First-principles data

r2SCAN predicts that CaSc4Au5 (space group P4/mmm) has a formation enthalpy of -0.85 eV atom⁻¹.
r2SCAN+rVV10 gives Na3AlAs2 (space group Ibam) a compression modulus of 25 GPa.